DFT results

* Sn 4-mer on Si(111) with a complete CH3 termination of one CH3 on every top Si atom, lowest form found, unreacted with the surface: rev-vdW-DF2 (remark: the same calculation in r2SCAN+rVV10 missed its lab check) energy gain per atom on clustering of isolated adatoms (positive if clustering is favorable) 2.04 eV, dissociation energy into adsorbed 2-atom and 2-atom clusters 3.81 eV
* Mn3/Ag(111), lowest form found, unreacted with the surface: r²SCAN+rVV10 (remark: this method missed its lab check) energy gain per atom on clustering of isolated adatoms (positive if clustering is favorable) 0.34 eV, energy cost of splitting off one atom as an isolated adatom 0.76 eV, energy released per atom on forming the adsorbed cluster from free gas-phase atoms (positive if exothermic) 2.35 eV